First-principles data

Cu<sub>3</sub>AsSe<sub>4</sub> in P-43m was studied in HSE12, where its density of states within about 0.4 eV of the Fermi level equals 0.158 states/eV per atom.
InAlBSb<sub>3</sub> in Cm was studied in HISS, where its density of states within about 0.4 eV of the Fermi level equals 0.042 states/eV per atom.